Relaxed structures from a DFT study of an ordered alloy with Bi on 1 of 16 Mo sites in Mo (Im-3m); neutral Mo15Bi cell of symmetry Pm-3m, in tension along [100]

They can include metastable forms, forms that only their symmetry keeps from distorting, and reference structures, such as a clean host or a free molecule. Many lattices were held, and may come from another functional.

The crystal with its guest (Mo15Bi), relaxed in r2SCAN with the lattice free:
{"group": "Pm-3m", "cell": {"a": 6.361}, "sites": [["Bi", "1a", 0, 0, 0], ["Mo", "1b", 0.5, 0.5, 0.5], ["Mo", "3c", 0, 0.5, 0.5], ["Mo", "3d", 0, 0, 0.5], ["Mo", "8g", 0.2567, 0.2567, 0.2567]]}

The crystal with its guest (Mo15Bi), relaxed in r2SCAN with its tensile strain held at 1% and its other strains free:
{"group": "P4/mmm", "cell": {"a": 6.342, "c": 6.425}, "sites": [["Bi", "1a", 0, 0, 0], ["Mo", "1b", 0, 0, 0.5], ["Mo", "1c", 0.5, 0.5, 0], ["Mo", "1d", 0.5, 0.5, 0.5], ["Mo", "2e", 0, 0.5, 0.5], ["Mo", "2f", 0, 0.5, 0], ["Mo", "8r", 0.2565, 0.2565, 0.2571]]}

The crystal with its guest (Mo15Bi), relaxed in r2SCAN with its tensile strain held at 2.5% and its other strains free:
{"group": "P4/mmm", "cell": {"a": 6.314, "c": 6.52}, "sites": [["Bi", "1a", 0, 0, 0], ["Mo", "1b", 0, 0, 0.5], ["Mo", "1c", 0.5, 0.5, 0], ["Mo", "1d", 0.5, 0.5, 0.5], ["Mo", "2e", 0, 0.5, 0.5], ["Mo", "2f", 0, 0.5, 0], ["Mo", "8r", 0.2562, 0.2562, 0.2578]]}

The crystal with its guest (Mo15Bi), relaxed in r2SCAN with its tensile strain held at 5% and its other strains free:
{"group": "P4/mmm", "cell": {"a": 6.269, "c": 6.679}, "sites": [["Bi", "1a", 0, 0, 0], ["Mo", "1b", 0, 0, 0.5], ["Mo", "1c", 0.5, 0.5, 0], ["Mo", "1d", 0.5, 0.5, 0.5], ["Mo", "2e", 0, 0.5, 0.5], ["Mo", "2f", 0, 0.5, 0], ["Mo", "8r", 0.2557, 0.2557, 0.2591]]}

The crystal with its guest (Mo15Bi), relaxed in r2SCAN with its tensile strain held at 7.5% and its other strains free:
{"group": "P4/mmm", "cell": {"a": 6.222, "c": 6.838}, "sites": [["Bi", "1a", 0, 0, 0], ["Mo", "1b", 0, 0, 0.5], ["Mo", "1c", 0.5, 0.5, 0], ["Mo", "1d", 0.5, 0.5, 0.5], ["Mo", "2e", 0, 0.5, 0.5], ["Mo", "2f", 0, 0.5, 0], ["Mo", "8r", 0.2552, 0.2552, 0.2606]]}

The crystal with its guest (Mo15Bi), relaxed in r2SCAN with its tensile strain held at 10% and its other strains free:
{"group": "P4/mmm", "cell": {"a": 6.174, "c": 6.997}, "sites": [["Bi", "1a", 0, 0, 0], ["Mo", "1b", 0, 0, 0.5], ["Mo", "1c", 0.5, 0.5, 0], ["Mo", "1d", 0.5, 0.5, 0.5], ["Mo", "2e", 0, 0.5, 0.5], ["Mo", "2f", 0, 0.5, 0], ["Mo", "8r", 0.2546, 0.2546, 0.2623]]}

The crystal with its guest (Mo15Bi), relaxed in r2SCAN with its tensile strain held at 12.5% and its other strains free:
{"group": "P4/mmm", "cell": {"a": 6.121, "c": 7.156}, "sites": [["Bi", "1a", 0, 0, 0], ["Mo", "1b", 0, 0, 0.5], ["Mo", "1c", 0.5, 0.5, 0], ["Mo", "1d", 0.5, 0.5, 0.5], ["Mo", "2e", 0, 0.5, 0.5], ["Mo", "2f", 0, 0.5, 0], ["Mo", "8r", 0.254, 0.254, 0.2643]]}

The crystal with its guest (Mo15Bi), relaxed in r2SCAN with its tensile strain held at 15% and its other strains free:
{"group": "P4/mmm", "cell": {"a": 6.064, "c": 7.315}, "sites": [["Bi", "1a", 0, 0, 0], ["Mo", "1b", 0, 0, 0.5], ["Mo", "1c", 0.5, 0.5, 0], ["Mo", "1d", 0.5, 0.5, 0.5], ["Mo", "2e", 0, 0.5, 0.5], ["Mo", "2f", 0, 0.5, 0], ["Mo", "8r", 0.2535, 0.2535, 0.2664]]}

The crystal with its guest (Mo15Bi), relaxed in r2SCAN with its tensile strain held at 17.5% and its other strains free:
{"group": "P4/mmm", "cell": {"a": 6.002, "c": 7.474}, "sites": [["Bi", "1a", 0, 0, 0], ["Mo", "1b", 0, 0, 0.5], ["Mo", "1c", 0.5, 0.5, 0], ["Mo", "1d", 0.5, 0.5, 0.5], ["Mo", "2e", 0, 0.5, 0.5], ["Mo", "2f", 0, 0.5, 0], ["Mo", "8r", 0.2535, 0.2535, 0.2677]]}

The crystal with its guest (Mo15Bi), relaxed in r2SCAN with its tensile strain held at 13.5% and its other strains free:
{"group": "P4/mmm", "cell": {"a": 6.099, "c": 7.22}, "sites": [["Bi", "1a", 0, 0, 0], ["Mo", "1b", 0, 0, 0.5], ["Mo", "1c", 0.5, 0.5, 0], ["Mo", "1d", 0.5, 0.5, 0.5], ["Mo", "2e", 0, 0.5, 0.5], ["Mo", "2f", 0, 0.5, 0], ["Mo", "8r", 0.2538, 0.2538, 0.2651]]}

The crystal with its guest (Mo15Bi), relaxed in PBEsol with the lattice free:
{"group": "Pm-3m", "cell": {"a": 6.319}, "sites": [["Bi", "1a", 0, 0, 0], ["Mo", "1b", 0.5, 0.5, 0.5], ["Mo", "3c", 0, 0.5, 0.5], ["Mo", "3d", 0, 0, 0.5], ["Mo", "8g", 0.2567, 0.2567, 0.2567]]}

The crystal with its guest (Mo15Bi), relaxed in PBEsol with its tensile strain held at 1% and its other strains free:
{"group": "P4/mmm", "cell": {"a": 6.3, "c": 6.383}, "sites": [["Bi", "1a", 0, 0, 0], ["Mo", "1b", 0, 0, 0.5], ["Mo", "1c", 0.5, 0.5, 0], ["Mo", "1d", 0.5, 0.5, 0.5], ["Mo", "2e", 0, 0.5, 0.5], ["Mo", "2f", 0, 0.5, 0], ["Mo", "8r", 0.2566, 0.2566, 0.2571]]}

The crystal with its guest (Mo15Bi), relaxed in PBEsol with its tensile strain held at 2.5% and its other strains free:
{"group": "P4/mmm", "cell": {"a": 6.272, "c": 6.477}, "sites": [["Bi", "1a", 0, 0, 0], ["Mo", "1b", 0, 0, 0.5], ["Mo", "1c", 0.5, 0.5, 0], ["Mo", "1d", 0.5, 0.5, 0.5], ["Mo", "2e", 0, 0.5, 0.5], ["Mo", "2f", 0, 0.5, 0], ["Mo", "8r", 0.2563, 0.2563, 0.2579]]}

The crystal with its guest (Mo15Bi), relaxed in PBEsol with its tensile strain held at 5% and its other strains free:
{"group": "P4/mmm", "cell": {"a": 6.225, "c": 6.635}, "sites": [["Bi", "1a", 0, 0, 0], ["Mo", "1b", 0, 0, 0.5], ["Mo", "1c", 0.5, 0.5, 0], ["Mo", "1d", 0.5, 0.5, 0.5], ["Mo", "2e", 0, 0.5, 0.5], ["Mo", "2f", 0, 0.5, 0], ["Mo", "8r", 0.2557, 0.2557, 0.2593]]}

The crystal with its guest (Mo15Bi), relaxed in PBEsol with its tensile strain held at 7.5% and its other strains free:
{"group": "P4/mmm", "cell": {"a": 6.178, "c": 6.793}, "sites": [["Bi", "1a", 0, 0, 0], ["Mo", "1b", 0, 0, 0.5], ["Mo", "1c", 0.5, 0.5, 0], ["Mo", "1d", 0.5, 0.5, 0.5], ["Mo", "2e", 0, 0.5, 0.5], ["Mo", "2f", 0, 0.5, 0], ["Mo", "8r", 0.2551, 0.2551, 0.2608]]}

The crystal with its guest (Mo15Bi), relaxed in PBEsol with its tensile strain held at 10% and its other strains free:
{"group": "P4/mmm", "cell": {"a": 6.126, "c": 6.951}, "sites": [["Bi", "1a", 0, 0, 0], ["Mo", "1b", 0, 0, 0.5], ["Mo", "1c", 0.5, 0.5, 0], ["Mo", "1d", 0.5, 0.5, 0.5], ["Mo", "2e", 0, 0.5, 0.5], ["Mo", "2f", 0, 0.5, 0], ["Mo", "8r", 0.2545, 0.2545, 0.2627]]}

The crystal with its guest (Mo15Bi), relaxed in PBEsol with its tensile strain held at 15% and its other strains free:
{"group": "P4/mmm", "cell": {"a": 6.015, "c": 7.267}, "sites": [["Bi", "1a", 0, 0, 0], ["Mo", "1b", 0, 0, 0.5], ["Mo", "1c", 0.5, 0.5, 0], ["Mo", "1d", 0.5, 0.5, 0.5], ["Mo", "2e", 0, 0.5, 0.5], ["Mo", "2f", 0, 0.5, 0], ["Mo", "8r", 0.2537, 0.2537, 0.2663]]}

The crystal with its guest (Mo15Bi), relaxed in PBEsol with its tensile strain held at 17.5% and its other strains free:
{"group": "P4/mmm", "cell": {"a": 5.945, "c": 7.425}, "sites": [["Bi", "1a", 0, 0, 0], ["Mo", "1b", 0, 0, 0.5], ["Mo", "1c", 0.5, 0.5, 0], ["Mo", "1d", 0.5, 0.5, 0.5], ["Mo", "2e", 0, 0.5, 0.5], ["Mo", "2f", 0, 0.5, 0], ["Mo", "8r", 0.2539, 0.2539, 0.2664]]}

The crystal with its guest (Mo15Bi), relaxed in PBEsol with its tensile strain held at 12.5% and its other strains free:
{"group": "P4/mmm", "cell": {"a": 6.072, "c": 7.109}, "sites": [["Bi", "1a", 0, 0, 0], ["Mo", "1b", 0, 0, 0.5], ["Mo", "1c", 0.5, 0.5, 0], ["Mo", "1d", 0.5, 0.5, 0.5], ["Mo", "2e", 0, 0.5, 0.5], ["Mo", "2f", 0, 0.5, 0], ["Mo", "8r", 0.254, 0.254, 0.2646]]}

The crystal with its guest (Mo15Bi), relaxed in RPBE with the lattice free:
{"group": "Pm-3m", "cell": {"a": 6.413}, "sites": [["Bi", "1a", 0, 0, 0], ["Mo", "1b", 0.5, 0.5, 0.5], ["Mo", "3c", 0, 0.5, 0.5], ["Mo", "3d", 0, 0, 0.5], ["Mo", "8g", 0.2569, 0.2569, 0.2569]]}

The crystal with its guest (Mo15Bi), relaxed in RPBE with its tensile strain held at 1% and its other strains free:
{"group": "P4/mmm", "cell": {"a": 6.394, "c": 6.477}, "sites": [["Bi", "1a", 0, 0, 0], ["Mo", "1b", 0, 0, 0.5], ["Mo", "1c", 0.5, 0.5, 0], ["Mo", "1d", 0.5, 0.5, 0.5], ["Mo", "2e", 0, 0.5, 0.5], ["Mo", "2f", 0, 0.5, 0], ["Mo", "8r", 0.2568, 0.2568, 0.2573]]}

The crystal with its guest (Mo15Bi), relaxed in RPBE with its tensile strain held at 2.5% and its other strains free:
{"group": "P4/mmm", "cell": {"a": 6.366, "c": 6.574}, "sites": [["Bi", "1a", 0, 0, 0], ["Mo", "1b", 0, 0, 0.5], ["Mo", "1c", 0.5, 0.5, 0], ["Mo", "1d", 0.5, 0.5, 0.5], ["Mo", "2e", 0, 0.5, 0.5], ["Mo", "2f", 0, 0.5, 0], ["Mo", "8r", 0.2565, 0.2565, 0.2581]]}

The crystal with its guest (Mo15Bi), relaxed in RPBE with its tensile strain held at 5% and its other strains free:
{"group": "P4/mmm", "cell": {"a": 6.319, "c": 6.734}, "sites": [["Bi", "1a", 0, 0, 0], ["Mo", "1b", 0, 0, 0.5], ["Mo", "1c", 0.5, 0.5, 0], ["Mo", "1d", 0.5, 0.5, 0.5], ["Mo", "2e", 0, 0.5, 0.5], ["Mo", "2f", 0, 0.5, 0], ["Mo", "8r", 0.2559, 0.2559, 0.2595]]}

The crystal with its guest (Mo15Bi), relaxed in RPBE with its tensile strain held at 7.5% and its other strains free:
{"group": "P4/mmm", "cell": {"a": 6.272, "c": 6.894}, "sites": [["Bi", "1a", 0, 0, 0], ["Mo", "1b", 0, 0, 0.5], ["Mo", "1c", 0.5, 0.5, 0], ["Mo", "1d", 0.5, 0.5, 0.5], ["Mo", "2e", 0, 0.5, 0.5], ["Mo", "2f", 0, 0.5, 0], ["Mo", "8r", 0.2553, 0.2553, 0.2611]]}

The crystal with its guest (Mo15Bi), relaxed in RPBE with its tensile strain held at 10% and its other strains free:
{"group": "P4/mmm", "cell": {"a": 6.221, "c": 7.055}, "sites": [["Bi", "1a", 0, 0, 0], ["Mo", "1b", 0, 0, 0.5], ["Mo", "1c", 0.5, 0.5, 0], ["Mo", "1d", 0.5, 0.5, 0.5], ["Mo", "2e", 0, 0.5, 0.5], ["Mo", "2f", 0, 0.5, 0], ["Mo", "8r", 0.2547, 0.2547, 0.2631]]}

The crystal with its guest (Mo15Bi), relaxed in RPBE with its tensile strain held at 15% and its other strains free:
{"group": "P4/mmm", "cell": {"a": 6.11, "c": 7.375}, "sites": [["Bi", "1a", 0, 0, 0], ["Mo", "1b", 0, 0, 0.5], ["Mo", "1c", 0.5, 0.5, 0], ["Mo", "1d", 0.5, 0.5, 0.5], ["Mo", "2e", 0, 0.5, 0.5], ["Mo", "2f", 0, 0.5, 0], ["Mo", "8r", 0.2539, 0.2539, 0.2672]]}

The crystal with its guest (Mo15Bi), relaxed in RPBE with its tensile strain held at 17.5% and its other strains free:
{"group": "P4/mmm", "cell": {"a": 6.045, "c": 7.536}, "sites": [["Bi", "1a", 0, 0, 0], ["Mo", "1b", 0, 0, 0.5], ["Mo", "1c", 0.5, 0.5, 0], ["Mo", "1d", 0.5, 0.5, 0.5], ["Mo", "2e", 0, 0.5, 0.5], ["Mo", "2f", 0, 0.5, 0], ["Mo", "8r", 0.2539, 0.2539, 0.2682]]}

The crystal with its guest (Mo15Bi), relaxed in RPBE with its tensile strain held at 12.5% and its other strains free:
{"group": "P4/mmm", "cell": {"a": 6.167, "c": 7.215}, "sites": [["Bi", "1a", 0, 0, 0], ["Mo", "1b", 0, 0, 0.5], ["Mo", "1c", 0.5, 0.5, 0], ["Mo", "1d", 0.5, 0.5, 0.5], ["Mo", "2e", 0, 0.5, 0.5], ["Mo", "2f", 0, 0.5, 0], ["Mo", "8r", 0.2542, 0.2542, 0.2653]]}
